First-principles data

| Compound | Case | Functional | Remark | Reaction barrier from the adsorbed state [eV] |
|---|---|---|---|---|
| aminated monoclinic HfO2(001), with 3.8 bridging NH2 and 3.8 bridging OH per nm² | reaction N-H* + Ru(EtCp)2 → N-Ru(EtCp)* + EtCpH (Ru(EtCp)2 = bis(ethylcyclopentadienyl)ruthenium), 1.06 nm² cell | rev-vdW-DF2//r2SCAN+rVV10 | r2SCAN+rVV10 missed its lab check on barriers; crowded by its periodic images; the slab has a lower form | 2.56 |